{"formula": "tetragonal Pd₄NiAl₅", "sg": "P4/mmm, no. 123", "case": "Fe-for-Al substitution (site 1 of 3), substituted fraction x = 1/20", "xc": "PET-OMat-S (machine-learned potential)", "substitutional energy [eV]": 1.55}